## an O vacancy with added SH near the interface of amorphous Al2O3 on amorphous InGaZnO4, 0.6 Å into the amorphous Al2O3 from interface 1
DFT-HSE06 results
remark: one site in one model; the passivant doesn't stay bonded at the defect
net spin moment (charge state +2): 1 μB
largest Hirshfeld spin of one atom, on S (charge state +2): 0.42 μB

## gaseous Fe(C4H6), name: (butadiene)iron
ωB97M-V//ωB97X-D3(BJ) results
remark: a ground state's spin is unsure; spin-contaminated
Fe 4s share of the extra electron's orbital in the relaxed anion: 44 %
Fe 3d share of the extra electron's orbital in the relaxed anion: 34 %
share of the extra electron's orbital in the relaxed anion that lies outside the free atoms' occupied shells: 18 %
root-mean-square radius of the extra electron's orbital in the relaxed anion: 2.1 Å

## α-cristobalite SiO2(101) with 4.9 single silanols per nm², etch step (*O)3SiCl + HCl(g) → (*O)2SiCl2 + *OH (HCl breaking the Si-O back bond), 1.63 nm² cell
transition-state theory on HSE06-D3(BJ)//r2SCAN+rVV10 results
remark: r2SCAN+rVV10 missed its lab check on barriers
log10 of the rate of crossing the barrier in s⁻¹ (from the gas at 1 Torr, per free site, 25 °C): -22.8
log10 of the rate of crossing the barrier in s⁻¹ (from the gas at 1 Torr, per free site, 250 °C): -12.2
log10 of the rate of crossing the barrier in s⁻¹ (from the gas at 1 Torr, per free site, 600 °C): -6.4
log10 of the rate constant of crossing the barrier in s⁻¹ (from the adsorbed state, 25 °C): -18.4
log10 of the rate constant of crossing the barrier in s⁻¹ (from the adsorbed state, 250 °C): -5.4
log10 of the rate constant of crossing the barrier in s⁻¹ (from the adsorbed state, 600 °C): 1.4

## adsorbed MoO(OH)Br₂ + adsorbed H → adsorbed MoOBr₂ + adsorbed H₂O on Si-terminated tetragonal MoSi₂(112)
rev-vdW-DF2 results
remark: this method puts whole depositions too far uphill; the surface itself rearranges
reaction energy (each species adsorbed separately): 0.76 eV

## diamond cubic Si in Fd-3m, Sb on Si's site, charge +1, no free-carrier scattering
HSE06 (partly with r2SCAN force constants) + T-matrix and Boltzmann transport results
remark: the same calculation in r2SCAN missed its lab check on dopants that give free carriers
lattice thermal conductivity at 300 K (1e17 defects/cm³): 173 W/(m K)
lattice thermal conductivity at 300 K (1e18 defects/cm³): 167 W/(m K)
lattice thermal conductivity at 300 K (1e19 defects/cm³): 139 W/(m K)
lattice thermal conductivity at 300 K (1e20 defects/cm³): 78.6 W/(m K)
lattice thermal conductivity at 300 K (1e21 defects/cm³): 26.7 W/(m K)

## a-Ta₂O₅ with an OH site density of 4.7 sites/nm², reaction C4H12NOSi* + H2 → C4H13NOSi + H* at a full inhibitor layer of bis(dimethylamino)dimethylsilane (bound by SiMe2(NMe2)2 + H* → SiC4H12N* + C2H7N; 3.1 per nm²), 1.27 nm² cell
r2SCAN+rVV10 results
remark: this method missed its lab check on layers' densities and losses; one patch of a glass that a learned potential made; the slab has a lower form
reaction energy (from the separated reactants to the adsorbed products): 1.33 eV
reaction energy (from the separated reactants to the separated products): 2.24 eV
desorption energy of the gaseous product: 0.92 eV

## HfO₂(001) (monoclinic phase, bare surface), etch step *HfBr2 + HBr(g) → *HfBr2-Br + H (on 1 O) (HBr splitting its H-Br bond; once the site has reacted with 2 HBr), 1.06 nm² cell
rev-vdW-DF2//r2SCAN+rVV10 results
remark: not checked against measurements; the surface is metastable, as it has a lower form
adsorption energy before reaction (negative if bound): -0.26 eV

## B2 AuZn in Pm-3m
RPBE results
remark: not checked against measurements; the lattice has imaginary phonons at 295 K in one or more functionals
product ρλ of resistivity and mean free path (constant mean free path): 8.49 ×10⁻¹⁶ Ω m²